First-principles data

We ran optB88-vdW on Hf₄SnPbAs₆ (space group I4̄2m) (-0.8% biaxial strain in the (100) plane) and found that its computed E_gap is 0.00 eV. We ran r²SCAN+rVV10 on ZrPtSSe3 (space group P3m1) and found that its computed E_gap is 0.29 eV. When ordered In₀.₅Ga₁.₅AsBi (space group Amm2) (on the lattice of InGa3As2Sb2) is calculated with PBEsol+D3(BJ), the computed E_gap is 0.00 eV. We ran DFT (PBEsol) on ordered Cs₁.₅Rb₀.₅AuP (space group Pm) and found that its computed E_gap is 0.63 eV. When TiPd2 (space group I4/mmm) (+3% uniaxial strain along [100], other dimensions held) is calculated with hybrid DFT (HSE06), the computed E_gap is 0.00 eV. When Sb₃Al₃N₂As₄ (space group P3m1) is calculated with hybrid DFT (HSE06), the computed E_gap is 0.00 eV. We ran hybrid DFT (HSE06) on ordered Sn₀.₅Ge₀.₅Se₀.₅Te₀.₅ (space group R3m) (+1.5% biaxial strain in the (0001) plane) and found that its computed E_gap is 0.73 eV. We ran DFT (PBEsol) on Mg₅ZnO₆ (space group R32) (-1% biaxial strain in the (0001) plane) and found that its computed E_gap is 2.77 eV. We ran evGW0@PBEsol on RbScO2 (space group P63/mmc) (at 6 GPa) and found that its computed E_gap is 5.84 eV. We ran MN15-L on marcasite-type FeSe2 (space group Pnnm) (+2% biaxial strain in the (010) plane) and found that its computed E_gap is 1.01 eV. In experiments on unstrained FeSe2 (Pnnm), the band gap is 0.9 eV. We ran DFT-LDA on MgLa₂N₂ (space group I4/mmm) and found that its computed E_gap is 0.00 eV. When TiTaGe (space group Pmmn) is calculated with DFT-LDA, the computed E_gap is 0.00 eV. When Ba₃BSbO₃ (space group P6₃/mmc) is calculated with r²SCAN0+SOC, the computed E_gap is 3.18 eV. We ran HISS on Al₂B₂PAs₃ (space group Cm) and found that its computed E_gap is 1.50 eV. When ordered Ba₂.₅Ca₀.₅GaO (space group I4/mmm) is calculated with hybrid DFT (HSE06), the computed E_gap is 0.00 eV. When Ru₂Si (space group I4/mmm) (on the lattice of Pt2Si) is calculated with HISS, the computed E_gap is 0.00 eV. When MgCuCd2Se4 (space group I-42m) is calculated with AM05, the computed E_gap is 0.00 eV. When ordered KGa₀.₅In₀.₅O₂ (space group P2/m) is calculated with hybrid DFT (HSE06), the computed E_gap is 3.99 eV. We ran DFT-LDA on Ca₃MgTe₄ (space group Pm3̄m) and found that its computed E_gap is 0.20 eV. When Re2MoS4Se2 (space group P-6m2) is calculated with HSE06+D3(BJ), the computed E_gap is 0.00 eV. When Pb₂HgSTe₂ (space group P3̄m1) is calculated with EV93 (remark: doubtful: so small a gap may close between the k-points), the computed E_gap is 0.06 eV. We ran DFT (PBEsol) on Na₃CuAgAuC₆ (space group Cm) and found that its computed E_gap is 0.89 eV. We ran MS2 on Al₂LaZn₃ (space group P6/mmm) and found that its computed E_gap is 0.00 eV. We ran DD-RSH-CAM on YScO2H2 (space group P-4m2) and found that its computed E_gap is 5.36 eV. We ran HSE12s on SnPbC₃Si₃ (space group Pm) and found that its computed E_gap is 0.00 eV. We ran DFT (r2SCAN) on CoNiCuSn₂ (space group P3m1) (+2% biaxial strain in the (11-20) plane, other dimensions held) and found that its computed E_gap is 0.00 eV. When Sc₂ZrAg₃ (space group P4/mmm) is calculated with r²SCAN+SOC, the computed E_gap is 0.00 eV. We ran hybrid DFT (HSE06) on Na₂YBiTe₃Se (space group Pm) and found that its computed E_gap is 2.14 eV. We ran evGW0@r²SCAN on BaHN (space group Pnma) and found that its computed E_gap is 2.75 eV. We ran TM on OsB (osmium monoboride) (space group P6̄m2) and found that its computed E_gap is 0.00 eV. When OsAlO₄ (space group P2₁/c) is calculated with DFT (PBEsol), the computed E_gap is 0.00 eV. When AgCuAl₂O₄ (space group P6̄m2) (+1% biaxial strain in the (0001) plane, other dimensions held) is calculated with hybrid DFT (HSE06), the computed E_gap is 2.44 eV.